First-principles data

Calculations on Mg3Co6IrZnP6 in R-3m with r2SCAN yield an enthalpy of formation of -0.55 eV per atom.
Calculations on MgZn8P2Se6 in Imm2 with r2SCAN+rVV10 yield an enthalpy of formation of -0.69 eV per atom.
Calculations on Ge2 Sb4 Zr3 in Pmm2 with r2SCAN yield an enthalpy of formation of -0.65 eV per atom.
Measurements on Tm2O3 (Ia-3) find a formation enthalpy of -1889 kJ/mol (C-type (bcc), 298.15 K). With HSE06, we obtain for C-type Tm2O3 an enthalpy of formation of -3.80 eV per atom.
With r2SCAN, we obtain for As2 Cs2 Li2 Se2 W1 in P2/c an enthalpy of formation of -0.87 eV per atom.
With r2SCAN, we obtain for Al3 Ba1 Ge1 in P4/mmm an enthalpy of formation of -0.34 eV per atom.
Calculations on CsYTe4 in P4/nbm with r2SCAN+rVV10 yield an enthalpy of formation of -1.13 eV per atom.
Calculations on O2 S1 Y2 in P6_3/mmc with r2SCAN yield an enthalpy of formation of -3.51 eV per atom.
With r2SCAN, we obtain for Al2 Rh1 Zn1 in P4/mmm an enthalpy of formation of -0.56 eV per atom.
Calculations on Au7 K6 Li16 in Fm-3m with r2SCAN yield an enthalpy of formation of -0.25 eV per atom.
Calculations on As2 Co1 Zr3 in Pnma with r2SCAN yield an enthalpy of formation of -0.97 eV per atom.
With revTPSS, we obtain for Ca2 F1 N1 in Pnma an enthalpy of formation of -2.03 eV per atom.
Calculations on Y7CmSi8O28 in P1 with r2SCAN yield an enthalpy of formation of -3.48 eV per atom.
With r2SCAN, we obtain for ordered Hg0.5Zn0.5BeTe2 in I-4 an enthalpy of formation of -0.41 eV per atom.
With r2SCAN, we obtain for Nb1 Ru1 Si2 in Pnma an enthalpy of formation of -0.65 eV per atom.
With SCAN, we obtain for Sr4Bi2O in I4/mmm an enthalpy of formation of -1.64 eV per atom.
Calculations on Ba2 K1 Nb1 O6 in Pnma with r2SCAN yield an enthalpy of formation of -2.59 eV per atom.
With r2SCAN, we obtain for Al1 B4 Li2 in R-3m an enthalpy of formation of -0.19 eV per atom.
With r2SCAN, we obtain for ordered SiSe0.25S1.75 in C2 an enthalpy of formation of -0.69 eV per atom.
With r2SCAN, we obtain for Fe1 Ge1 Ir1 Rh1 in I-4m2 an enthalpy of formation of -0.29 eV per atom.
Calculations on As2 Cd2 Sr1 in P-3m1 with r2SCAN yield an enthalpy of formation of -0.79 eV per atom.
Calculations on ordered Sn0.5Ge0.5F2 in P2_1 with r2SCAN+rVV10 yield an enthalpy of formation of -2.32 eV per atom.
Calculations on Sn1 Te1 Zr1 in P4/nmm with r2SCAN yield an enthalpy of formation of -0.78 eV per atom.
Calculations on Cu1 K1 O9 Si4 in C2/m with r2SCAN yield an enthalpy of formation of -2.64 eV per atom.
Calculations on ordered TaPtIn0.75Ga0.25 in P-43m with r2SCAN+rVV10 yield an enthalpy of formation of -0.52 eV per atom.
With r2SCAN, we obtain for B2 Ce1 Os2 in Fddd an enthalpy of formation of -0.54 eV per atom.
With r2SCAN+rVV10, we obtain for H2 Mg1 O4 Sn1 in C2/m an enthalpy of formation of -1.91 eV per atom.
Calculations on Al1 Br2 Cl4 Ir1 in C2/c with r2SCAN+rVV10 yield an enthalpy of formation of -1.18 eV per atom.
With r2SCAN+U, we obtain for Ag2MoO5 in P-1 an enthalpy of formation of -1.04 eV per atom.
Calculations on KTaMo2Se6 in P-62m with r2SCAN+rVV10 yield an enthalpy of formation of -0.97 eV per atom.
With r2SCAN, we obtain for Er1 Ni1 Sc1 in P-62m an enthalpy of formation of -0.32 eV per atom.
Calculations on Ba2 Hf1 Se4 in P4_2/ncm with r2SCAN yield an enthalpy of formation of -2.04 eV per atom.